Formula & Space group & System & Functional & Remark & Result \\
\hline
HfZn & P4/mmm & at the lattice parameters of TiZn & r2SCAN+SOC & - & resistivity times mean free path, ρλ (in the basal plane) 7.145 10⁻¹⁶ Ω m²; resistivity times mean free path, ρλ (along c) 13.70 10⁻¹⁶ Ω m² \\
Ag2MgGeTe4 & I-4 & - & r2SCAN meta-GGA & doubtful & mean electron mass 0.10 m_e \\